{"formula": "3C-silicon carbide", "sg": "F-43m", "case": "Si monovacancy adjacent to a P substitutional on Si, 3C polytype, charge 0, spin 3/2, about Cs symmetry, nucleus: Si with 4 C at 1.84 to 1.90 Å, 3.72 Å from the atom with the most spin, mean of 2 alike", "xc": "DD-PBE0 on HSE06 geometries", "Voronoi spin population of the atom [electrons]": 0.010}
{"formula": "TiSi2O6 glass", "case": "one Kr atom, at one cell's lowest site, centred 3.05 Å from the nearest atom of the undisturbed glass, closest contact Kr to O 3.16 Å, at rest", "xc": "r²SCAN+rVV10", "remark": "a learned potential made the glass", "q_Bader(Kr) [e]": 0.01, "displacement of the most displaced atom of the amorphous host [angstrom]": 0.11, "strain energy stored in the glass [eV]": 0.02}
{"formula": "Be-doped layered hexagonal ZnO (8.33% of cation sites, layers held flat)", "case": "clamped to the wurtzite phase's (0001) plane at +1% biaxial strain, one quasi-random Zn44Be4O48 cell", "xc": "r2SCAN", "remark": "not checked against measurements", "cell parameter a [angstrom]": 3.220, "lattice parameter c [angstrom]": 4.868}
{"formula": "atomic Ni incorporated interstitially in a-C:H ([H] = 36 at.%)", "case": "mean over cells' lowest sites", "xc": "DD-PBE0 on r²SCAN geometries", "remark": "not checked against measurements; the glass is a bond-switching model", "charge-state transition level (+1/0) referenced to the VBM [eV]": 1.12, "charge-state transition level (0/−1) referenced to the VBM [eV]": 3.41}
{"formula": "gaseous InH2(tBu)", "case": "name: (tert-butyl)dihydridoindium", "xc": "binary-encounter-Bethe (BEB) theory on G0W0 levels//ωB97X-D3(BJ)", "remark": "not checked against measurements", "total electron-impact ionization cross section at 10 eV [Å²]": 0.239, "total electron-impact ionization cross section at 12 eV [Å²]": 0.912, "total electron-impact ionization cross section at 15 eV [Å²]": 2.77, "total electron-impact ionization cross section at 20 eV [Å²]": 6.73, "total electron-impact ionization cross section at 30 eV [Å²]": 12.2, "total electron-impact ionization cross section at 50 eV [Å²]": 16.6}
{"formula": "the gas-phase ion-pair formation e⁻ + Ti(OMe)4(AsH3) → Ti(OMe)4⁻ + AsH3⁺ + e⁻", "xc": "B2GP-PLYP-D3(BJ)//ωB97X-D3(BJ)", "remark": "not checked against measurements", "thermodynamic threshold energy at 0 K [eV]": 9.65}
{"formula": "zinc-blende gallium phosphide", "sg": "F-43m", "case": "Li substitutional on Ga, net spin 1 μB at charge -1 and 0 μB at charge -2", "xc": "HSE06 + one-dimensional multiphonon theory", "remark": "from an extrapolated curve; other routes probably dominate; such values missed their lab check badly, and real capture can be far faster", "direct nonradiative multiphonon hole capture cross section at T = 300 K, initial charge state -2 [cm²]": 2.8e-14, "direct nonradiative multiphonon hole capture cross section at T = 150 K, initial charge state -2 [cm²]": 1.2e-14, "direct nonradiative multiphonon hole capture cross section at T = 450 K, initial charge state -2 [cm²]": 5.6e-14, "hole capture coefficient Cp at 300 K by direct multiphonon capture, initial charge state -2 [cm³/s]": 4e-07, "local Arrhenius activation energy of the cross-section for capturing a hole at charge -2, near 300 K [eV]": 0.04}
{"formula": "a-Ga-Zn-O (cation ratio Ga:Zn = 1:1)", "case": "O atom (neighbours Ga at 1.82 Å (which has 4 O), Ga at 1.94 Å (3 O), Ga at 1.96 Å (5 O); 2.8 Å from the defect) at an O vacancy (charge 0; the missing O was bonded to 3 Ga; nearest metals Ga at 1.5 Å, Ga at 1.7 Å, Ga at 2.7 Å, Zn at 3.1 Å and Zn at 3.2 Å), 1 eV broadening, energy scale calibrated to ZnO's measured peak", "xc": "r²SCAN with a full core hole", "remark": "such values missed their lab check; a learned potential made the glass", "O K-edge absorption onset at a cross section of 0.25 Mb [eV]": 532.57, "centre of gravity of the oxygen K-edge X-ray absorption spectrum over 528–548 eV [eV]": 538.76, "O K-edge XAS peak position (1st of 3 peaks) [eV]": 535.7, "hν at the 2nd of 3 O K-edge absorption maxima [eV]": 540.2, "energy of the 3rd of 3 peaks in the O K-edge XAS spectrum [eV]": 547.2}
{"formula": "interstitial H in amorphous In-Ga-Zn oxide (In:Ga:Zn = 4:1:1)", "case": "174-atom sample no. 3", "xc": "r²SCAN + transition-state theory", "remark": "a learned potential made the glass; the activation energy is too high, to judge by measurements", "log10 D (cm²/s) at 100 °C, q = +1": -17.7, "log10 D (cm²/s) at 200 °C, q = +1": -14.3, "log10 D (cm²/s) at 300 °C, q = +1": -12.2, "log10 D (cm²/s) at 400 °C, q = +1": -10.7}
{"formula": "2H-MoSe2 (P63/mmc) with Sb on 2.08% of the Se sites (6.7×10²⁰ cm⁻³)", "case": "bulk layered crystal, periodic array of neutral dopants, at the undoped r2SCAN+rVV10 lattice, no spin-orbit coupling", "xc": "HSE06 on r²SCAN+rVV10 geometries", "remark": "not checked against measurements", "number of delocalised holes introduced per dopant": 1, "calculated forbidden energy gap of the dopant-free host [eV]": 1.388}
{"formula": "the reaction Si3H8* → SiH3SiH2* + SiH3* on Si-terminated C54-TiSi2(111) precovered with 10.3 CH3 per nm²", "case": "1.36 nm² cell", "xc": "r²SCAN+rVV10//rev-vdW-DF2", "remark": "the same calculation in rev-vdW-DF2 missed its lab check on clean surfaces' barriers; the surface itself rearranges; it may split as it lands; the layer has a lower arrangement that the search missed; may include a further rebuilding of the surface; only an estimate, as no saddle converged", "activation energy from the adsorbed reactant [eV]": 3.14}
{"formula": "C-substituted AlSb (F-43m, Al-site dopant fraction 6.25%, dopant concentration 1.1×10²¹ cm⁻³)", "case": "periodic array of neutral dopants, at the undoped r2SCAN+rVV10 lattice, no spin-orbit coupling", "xc": "LAK on r²SCAN geometries", "remark": "not checked against measurements", "ΔEV on doping (host-core aligned) [eV]": 0.015, "remaining spectral weight at the top of the valence band [%]": 94, "C contribution to the valence band maximum [%]": 1.2, "VBM spin splitting (minority − majority) [eV]": 0.031, "energy shift of the bottom of the conduction band on doping, with the cores of the host atoms lined up [eV]": 0.010, "retained spectral weight at the conduction band minimum (CBM) [%]": 83}